Calculated properties

BaRhIrGe2 [I-4m2] by DFT (r2SCAN) → reflectivity at 450 nm 42 %, reflectivity at 550 nm 42 %, reflectivity at 633 nm 50 %, reflectivity at 650 nm 52 %
Sr4Pt9Al24 [P-1] by DFT (r2SCAN) → bulk resistivity times mean free path along the axis where the product is largest 83.4 ×10⁻¹⁶ Ω m²
NbCuZnGa [Pmmm] by DFT (r2SCAN) → reflectivity at 450 nm 43 %, reflectivity at 550 nm 41 %, reflectivity at 633 nm 40 %, reflectivity at 650 nm 40 %
Ti5NbRh2 [I4/mmm] by DFT (r2SCAN) → E$_{form}$ -0.43 eV per atom